- Cu2HgSiSe3S (1 1 -1) (Cm, #8): r2SCAN meta-GGA surface energy 0.40 J/m2
- Cs2W6Br3Cl11 (P31c), (10-11) surface: r2SCAN meta-GGA surface energy 0.11 J/m2
- SrBrF3 (10-11) (P-6m2, #187): r2SCAN meta-GGA (remark: perhaps lowered by a distortion) surface energy 0.32 J/m2
- Cs2ICl5 (0 1 1) (P21/m, #11): r2SCAN meta-GGA surface energy 0.11 J/m2
- Ba2Bi6O8Se3 (1 1 2) (P-4m2, #115): r2SCAN+rVV10 surface energy 0.60 J/m2
- ScAlBr4Cl2 (0 0 1) (C2, #5): r2SCAN+rVV10 surface energy 0.09 J/m2
- beta-Ca3N2 (01-12): r2SCAN meta-GGA surface energy 0.91 J/m2
- Cd5Ga2Sb2S5 (0 1 0) (Imm2, #44): r2SCAN+rVV10 surface energy 0.52 J/m2
- SrCu2Ga8 (1 1 4) (I4/mmm, #139): r2SCAN meta-GGA surface energy 0.88 J/m2
- RbAgHgTe2 (0 0 1) (Pnma, #62): r2SCAN+rVV10 surface energy 0.32 J/m2
- ThVN3 (R3c), (10-14) surface: r2SCAN meta-GGA surface energy 1.43 J/m2
- Ta7Mo2Ga3 (1 0 1) (P42/mmc, #131): r2SCAN meta-GGA surface energy 2.41 J/m2
- BiRh2AsTe2 (0 1 0) (P21, #4): r2SCAN+rVV10 surface energy 1.00 J/m2
- PbYBiZrO6 (P4bm), (113) surface: r2SCAN+rVV10 (remark: may be polar) surface energy 0.84 J/m2
- HfTi2Nb4Mo (0001) (R3m, #160): r2SCAN meta-GGA surface energy 2.32 J/m2
- CsW2(NO2)F14 (P-1), (01-2) surface: r2SCAN+rVV10 surface energy 0.15 J/m2
- CdAsP (1 1 0) (I212121, #24): r2SCAN+rVV10 surface energy 0.84 J/m2
- WBe2 (3 1 1) (Fd-3m, #227): r2SCAN meta-GGA surface energy 3.68 J/m2
- tetragonal Ta (2 2 1) (P42/mnm, #136): r2SCAN meta-GGA surface energy 2.85 J/m2; vs experimental value: Ta (bcc, Im-3m): mean surface energy 2.9 J/m² (value for 0 K)
- La9Ce3N13 (R3), (10-11) surface: r2SCAN meta-GGA surface energy 0.73 J/m2
- CsRbZn2MnTe4 (0 1 0) (Ima2, #46): r2SCAN+rVV10 surface energy 0.31 J/m2
- AlCrP2O2N4 (1 0 0) (Cm, #8): r2SCAN meta-GGA surface energy 0.95 J/m2
- NF3 (P-1), (1-11) surface: r2SCAN+rVV10 surface energy 0.09 J/m2
- LiCaO (1 1 1) (P4/nmm, #129): r2SCAN meta-GGA surface energy 0.66 J/m2
- BiGeTe4 (01-14) (P-3m1, #164): r2SCAN meta-GGA surface energy 0.25 J/m2
- GdLu3O6 (3 0 -1) (Pm, #6): r2SCAN meta-GGA surface energy 1.22 J/m2
- ZnGa2GeP4 (I-4), (110) surface: r2SCAN meta-GGA (remark: may be polar) surface energy 0.95 J/m2
- ZrBeB (P63/mmc), (11-24) surface: r2SCAN meta-GGA surface energy 2.79 J/m2
- CaGdCo4As4 (1 0 3) (P4/mmm, #123): r2SCAN meta-GGA surface energy 0.84 J/m2
- NaLa2BiSe2 (P-3m1), (0001) surface: r2SCAN+rVV10 surface energy 0.47 J/m2
- TlPO3 (1 0 2) (P212121, #19): r2SCAN meta-GGA surface energy 0.20 J/m2
- CsGaOCl2 (0 1 0) (Pbcm, #57): r2SCAN meta-GGA surface energy 0.07 J/m2